Simulation summary

thallium(I) fluoride (P6_3/mmc, No. 194)
functional: rev-vdW-DF2
ΔE relative to Pbcm: 83.19 meV per atom